First-principles data

Formula & Space group & Functional & Remark & Magnetization M [μB per atom] \\
\hline
HfZrO4 & P21 & hybrid DFT (HSE06) & - & 0.00 \\
Cu1 Na2 Ni1 O4 & #10 & r2SCAN+U & the magnetic order is undecided & 0.12 \\